DFT results

Ti2Mg in C2/m / HSEsol (remark: doubtful: the average over energy may be far from the value at the Fermi level itself, and can even change the other way) / average DOS within approximately ±0.4 eV of the Fermi level: 0.442 states/eV per atom
GeSi$_{5}$C$_{5}$Sn in P3m1 / optB88-vdW / average DOS within approximately ±0.4 eV of the Fermi level: 0.110 states/eV per atom
Co$_{8}$RhPt in P4/m / hybrid DFT (HSE06) / average DOS within approximately ±0.4 eV of the Fermi level: 0.319 states/eV per atom / spin polarisation of the electronic states near the Fermi level: -33.03 % / maximum site-projected spin moment: 2.319 μB
Zn$_{3}$Pt$_{6}$CoNi$_{2}$ in C2/m, using the Mg$_{3}$Pt$_{6}$CoNi$_{2}$ cell parameters / DFT (r2SCAN) / average DOS within approximately ±0.4 eV of the Fermi level: 0.561 states/eV per atom / spin polarisation of the electronic states near the Fermi level: -45.53 % / maximum site-projected spin moment: 2.304 μB
TaNb$_{2}$W$_{3}$ in P2/m / HSEsol / average DOS within approximately ±0.4 eV of the Fermi level: 0.624 states/eV per atom
BaGeP$_{2}$S$_{8}$ in C2/m / TM / average DOS within approximately ±0.4 eV of the Fermi level: 0.141 states/eV per atom
HfTi5W2Zn4 in I4/mmm / r2SCAN+D3(BJ) / average DOS within approximately ±0.4 eV of the Fermi level: 0.791 states/eV per atom
ScPtPdIn in Imm2 / DFT-PBEsol / average DOS within approximately ±0.4 eV of the Fermi level: 0.488 states/eV per atom
CaMgAu$_{2}$Al in F222 / DFT (r2SCAN) / average DOS within approximately ±0.4 eV of the Fermi level: 0.448 states/eV per atom
V$_{2}$CrMo$_{2}$ in I4mm / WC / average DOS within approximately ±0.4 eV of the Fermi level: 0.704 states/eV per atom
Mo2RuIr5Al4 in I4/mmm, +1.6% uniaxial strain along [100], other dimensions held / DFT (r2SCAN) / average DOS within approximately ±0.4 eV of the Fermi level: 0.289 states/eV per atom / strain-induced change in total energy: 5.129 meV/atom / longitudinal stress in uniaxial tension (+) or compression (−): 7.244 GPa
Zr$_{4}$HfGa in P4/mmm / HISS / average DOS within approximately ±0.4 eV of the Fermi level: 0.851 states/eV per atom
Zr$_{2}$TiCo$_{6}$Sn$_{3}$ in Immm / vdW-DF-cx / average DOS within approximately ±0.4 eV of the Fermi level: 0.521 states/eV per atom / spin polarisation of the electronic states near the Fermi level: -0.43 % / maximum site-projected spin moment: 1.065 μB
Ti3AsN2 in P6_3/mmc, keeping the Ti3AuN2 lattice / hybrid DFT (HSE06) (remark: doubtful: the average over energy may be far from the value at the Fermi level itself, and can even change the other way) / average DOS within approximately ±0.4 eV of the Fermi level: 0.502 states/eV per atom
BaMnNiSb$_{2}$ in F222 / hybrid DFT (HSE06) (remark: doubtful: it relaxed to a cell whose proportions differ from the given one's by over 8%) / average DOS within approximately ±0.4 eV of the Fermi level: 0.211 states/eV per atom / spin polarisation of the electronic states near the Fermi level: 84.45 % / maximum site-projected spin moment: 4.379 μB
Mg$_{2}$Y$_{6}$Ga$_{3}$Si in I4mm, (001) plane strained biaxially by -1.6% / rev-vdW-DF2 / average DOS within approximately ±0.4 eV of the Fermi level: 0.683 states/eV per atom
WSi$_{5}$C$_{6}$ in P3m1 / rSCAN / average DOS within approximately ±0.4 eV of the Fermi level: 0.161 states/eV per atom
B19 AuCd in Pmma / DFT (r2SCAN) / average DOS within approximately ±0.4 eV of the Fermi level: 0.255 states/eV per atom / highest Γ-point phonon frequency of the simulation cell: 146.5 cm^-1
Ti$_{5}$S$_{2}$Se$_{6}$Te$_{2}$ in P3m1, (0001) plane strained biaxially by +2% / vdW-DF3-opt2 / average DOS within approximately ±0.4 eV of the Fermi level: 0.475 states/eV per atom / strain-induced change in total energy: 6.633 meV/atom / average in-plane stress (tensile positive): 2.337 GPa
AgCuSb in F-43m / DFT (r2SCAN) / average DOS within approximately ±0.4 eV of the Fermi level: 0.365 states/eV per atom
PdCu$_{3}$ in R-3m / DFT (r2SCAN) / average DOS within approximately ±0.4 eV of the Fermi level: 0.344 states/eV per atom
Ca$_{2}$AgAuCu$_{2}$Si$_{4}$ in C222 / DFT (LDA) / average DOS within approximately ±0.4 eV of the Fermi level: 0.319 states/eV per atom
V$_{2}$S in P4/nmm / rVV10 / average DOS within approximately ±0.4 eV of the Fermi level: 0.805 states/eV per atom
Nb2MoS6 in Cm / rVV10 / average DOS within approximately ±0.4 eV of the Fermi level: 0.425 states/eV per atom / highest Γ-point phonon frequency of the simulation cell: 384.7 cm^-1
Pb$_{3}$Si$_{4}$ in R-3m / hybrid DFT (HSE06) / average DOS within approximately ±0.4 eV of the Fermi level: 0.071 states/eV per atom
Zr6Ta3Ir2Rh in Cmmm / BEEF-vdW / average DOS within approximately ±0.4 eV of the Fermi level: 0.933 states/eV per atom / alloy formation enthalpy from the P4/mmm parent compounds Zr$_{2}$TaRh and Zr$_{2}$TaIr: -4.283 meV/atom
Y$_{2}$Sc in Cmcm, using the La$_{2}$Sc cell parameters / hybrid DFT (HSE06) / average DOS within approximately ±0.4 eV of the Fermi level: 1.560 states/eV per atom
FePtNi$_{2}$N in P4/mmm / DFT (LDA) (remark: not the ground state) / average DOS within approximately ±0.4 eV of the Fermi level: 1.151 states/eV per atom / maximum site-projected spin moment: 2.341 μB
Cs$_{2}$CoF$_{6}$ in Fm-3m / DFT-PBEsol / average DOS within approximately ±0.4 eV of the Fermi level: 0.480 states/eV per atom / spin polarisation of the electronic states near the Fermi level: -93.73 % / maximum site-projected spin moment: 0.769 μB
bcc W / HSE12s+SOC / average DOS within approximately ±0.4 eV of the Fermi level: 0.297 states/eV per atom
Zr2AgAuZn2 in Amm2 / DFT-PBEsol / average DOS within approximately ±0.4 eV of the Fermi level: 0.542 states/eV per atom / highest Γ-point phonon frequency of the simulation cell: 234.0 cm^-1 / alloy formation enthalpy from the P-6m2 parent compounds ZrAgZn and ZrAuZn: -1.365 meV/atom
Ge$_{2}$Nb$_{4}$GaSiSb$_{4}$ in I-42m / DFT (r2SCAN) / average DOS within approximately ±0.4 eV of the Fermi level: 0.257 states/eV per atom / highest Γ-point phonon frequency of the simulation cell: 315.9 cm^-1 / alloy formation enthalpy from the P-4m2 parent compounds GeNb$_{2}$SiSb$_{2}$ and GeNb$_{2}$GaSb$_{2}$: -9.287 meV/atom